1. GeS<sub>2</sub> in non-crystalline form, reaction Ge-S + NH3 → Ge-NH2 + H-S of one molecule with one Ge-S bond, one bond chosen for product stability, 2.42 Å long, coordination 2 S at the attacked Ge and 2 Ge at the leaving S, angle at that S 89°: r2SCAN+rVV10 (remark: a learned potential made the glass; other bonds change too; includes a lasting rearrangement of the glass; the search may have missed a lower form) zero-point correction to the reaction energy (from the free gas and the empty glass) 0.03 eV
2. a free-standing (011) film of 5 cation layers cut from polar orthorhombic (Pmn21) HfO2, indexed on a 3.4 × 5.1 × 3.8 Å cell, with 2 × (O replaced by 2 F) on each face per 43 Å² cell, faces named by its polarization as cut: r2SCAN+rVV10 (remark: not checked against measurements; the film left that phase as it relaxed, and what it became depends on the search) mean bond length of F bound to 1 cation (at the polarization's negative face) 1.92 Å, mean Bader charge of F bound to 1 cation (at the polarization's negative face) -0.69 e, mean bond length of F bound to 2 cations (at the polarization's negative face) 2.16 Å, mean Bader charge of F bound to 2 cations (at the polarization's negative face) -0.74 e, mean bond length of F bound to 3 cations (at the polarization's negative face) 2.20 Å, mean Bader charge of F bound to 3 cations (at the polarization's negative face) -0.77 e
3. OsAl (Pm-3m), Zn migration by the vacancy mechanism, on Al's site, paired with a vacancy of Al: PBEsol on r2SCAN geometries (remark: not checked against measurements; in the lowest pair an atom of Os has filled the Al vacancy and left its own site empty) solute-vacancy binding energy (positive if they attract) 0.24 eV
4. Cu occupying Ru sites at a symmetric tilt boundary in CsCl-type RuAl (Σ = 5, boundary plane (210), tilt axis [001]), 0.84 solute atoms/nm²: PBEsol (remark: not checked against measurements; the solute's site lies off the boundary plane) segregation energy from the same sort of site in bulk RuAl (negative if bound) (most stable site) -0.01 eV
5. platinum monosilicide (Pnma, orthorhombic), unsupported (100) film with a thickness of 1.68 nm, made, 24-atomic-layer slab, both surfaces Si-terminated, unrelaxed spacing of 0.96 Å to the subsurface Pt layer, T = 300 K, transport along [001]: RPBE on rescaled r2SCAN geometries (remark: not checked against measurements) ballistic conductance per width (Fermi level shifted by -0.2 eV) 7.54 G₀/nm, ballistic conductance per width (Fermi level shifted by -0.1 eV) 7.98 G₀/nm, ballistic conductance per width (Fermi level shifted by +0.1 eV) 7.74 G₀/nm, ballistic conductance per width (Fermi level shifted by +0.2 eV) 8.07 G₀/nm
6. 2H-MoSe<sub>2</sub> (P63/mmc) with a substitutional Si_Se density of 6.7×10²⁰ cm⁻³ (2.08% of the Se sublattice), layered bulk, neutral dopants in a periodic supercell, undoped r2SCAN+rVV10 lattice parameters, without SOC: LAK on r2SCAN+rVV10 geometries (remark: not checked against measurements) energy of the conduction valley at 0.25 of the way from K to H relative to the band edge (undoped host) 0.172 eV, change on doping in the energy of the conduction valley at 0.25 of the way from K to H relative to the band edge -0.017 eV, depth of the valence valley at K below the valence band edge (undoped host) 0.315 eV, change on doping in the depth of the valence valley at K below the valence band edge -0.109 eV
7. substitutional Mg on the Pd site in amorphous Pd<sub>80</sub>Si<sub>20</sub>, site-averaged: PBEsol on r2SCAN geometries (remark: the same calculation in r2SCAN missed its lab check; a learned potential made the glass; some hops differ from the host atom's; only 1 site gave a value; sites were chosen for an easy hop of the host's atom) activation energy of the vacancy hop relative to Pd's own (barrier difference less binding) -0.17 eV
8. Al(N(CH3)2)3 adsorbed on Al/Ni-terminated NiAl(110) precovered with 2.4 Me-amd per nm², 1.64 nm² cell, Me-amd: N,N'-dimethylacetamidinate: optB88-vdW//rev-vdW-DF2 (remark: the same calculation in rev-vdW-DF2 missed its lab check on clean surfaces) adsorption energy (negative if bound) -1.54 eV, change in adsorption energy from the clean surface (positive if weaker) 1.15 eV